* gaseous GeH3(NHMe)⁺, doublet, cation of: (methylamino)germane: ωB97X-D3(BJ) zero-point energy 2.082 eV